Calculated properties

crystal	case	theory	remark	result
single-layer Ga2Te3 with an α-In2Se3-type structure	geometry optimized from a polar guess, CN 4 metal at the bottom and CN 6 metal at the top	r2SCAN	not checked against measurements; the polar form is unstable; another form is lower than the polar one	VBM energy with the top-side vacuum level set to zero -5.387 eV; CBM energy referenced to the top-surface vacuum level -4.939 eV
bilayer of GaSe-type Ga2SSe (S-Ga-Ga-Se from the bottom) on GaS in AbbA BccB stacking	site letters run upward, cations lowercase and anions uppercase, layers constrained to equal in-plane lattice constants	rev-vdW-DF2 with spin-orbit coupling	not checked against measurements	VBM relative to the vacuum level above (at 0.14 of the way from Γ to K) -5.823 eV; projected weight of the highest-energy valence band state on layer 1 from the bottom 48 %; projected weight of the highest-energy valence band state on layer 2 from the bottom 52 %; vacuum-aligned CBM at the Gamma point (top-side vacuum reference) -4.001 eV; fraction of the CBM state localized on layer 1 from the bottom 70 %; fraction of the CBM state localized on layer 2 from the bottom 30 %
180°-rotated PbBr2 homobilayer of CdI2 type in the AbC AcB stacking	atomic planes listed from the bottom, A/B/C for anions and a/b/c for cations	rev-vdW-DF2	not checked against measurements	VBM energy with the top-side vacuum level set to zero -7.126 eV; CBM energy referenced to the top-surface vacuum level -4.463 eV
SnSSe (Se-Sn-S from the bottom) on SnSe2 bilayer in AbC AbC stacking	site letters run upward, cations lowercase and anions uppercase, layers constrained to equal in-plane lattice constants	rev-vdW-DF2 with spin-orbit coupling	not checked against measurements	Γ-point valence band edge referenced to the upper vacuum level -6.310 eV; projected weight of the highest-energy valence band state on layer 1 from the bottom 90 %; projected weight of the highest-energy valence band state on layer 2 from the bottom 10 %; CBM energy at the M point referenced to the top-surface vacuum level -5.789 eV; fraction of the CBM state localized on layer 1 from the bottom 54 %; fraction of the CBM state localized on layer 2 from the bottom 46 %
1L GaInTe3 (α-In2Se3 prototype, bottom→top Te-Ga-Te-In-Te)	polar form: fourfold metal down, structure: reversed, fourfold metal up, lattice of the polar form	HSE06 on r²SCAN+rVV10 geometries	not checked against measurements; the reversed form is unstable	top of the valence band at 0.33 of the distance from Γ to M referred to the vacuum level above -4.964 eV; CBM energy at the M point referenced to the top-surface vacuum level -4.117 eV
a parallel bilayer of CdI2-type ZnBr2 on SnSe2 in AbC BcA stacking	sites lettered from the bottom, anions in capitals, strained to a common lattice	r²SCAN+rVV10	not checked against measurements	top of the valence band at 0.24 of the distance from Γ to M referred to the vacuum level above -6.163 eV; projected weight of the highest-energy valence band state on layer 1 from the bottom 100 %; projected weight of the highest-energy valence band state on layer 2 from the bottom 0.00 %; CBM energy at the M point referenced to the top-surface vacuum level -5.129 eV; fraction of the CBM state localized on layer 1 from the bottom 99 %; fraction of the CBM state localized on layer 2 from the bottom 1 %
antiparallel bilayer of H-WTe2 on PtS2 in AbC AcA stacking	site letters run upward, cations lowercase and anions uppercase, layers constrained to equal in-plane lattice constants	r²SCAN+rVV10	not checked against measurements	valence-band maximum (VBM) at K vs. vacuum above the slab -4.875 eV; projected weight of the highest-energy valence band state on layer 1 from the bottom 0.00 %; projected weight of the highest-energy valence band state on layer 2 from the bottom 100 %; conduction band minimum (CBM) relative to the top-side vacuum level, at 0.50 of the way from Γ to M -4.199 eV; fraction of the CBM state localized on layer 1 from the bottom 91 %; fraction of the CBM state localized on layer 2 from the bottom 9 %
bilayer of α-In2Se3-type Al2Se3 (fourfold side down) on α-In2Se3-type Al2Se3 (fourfold side up) in AcBbA CbBaC stacking	atomic planes listed from the bottom, A/B/C for anions and a/b/c for cations	HSE06 on r²SCAN+rVV10 geometries	not checked against measurements	top of the valence band at 0.24 of the distance from Γ to M referred to the vacuum level above -7.108 eV; projected weight of the highest-energy valence band state on layer 1 from the bottom 50 %; projected weight of the highest-energy valence band state on layer 2 from the bottom 50 %; CBM energy at the M point referenced to the top-surface vacuum level -4.805 eV; fraction of the CBM state localized on layer 1 from the bottom 50 %; fraction of the CBM state localized on layer 2 from the bottom 50 %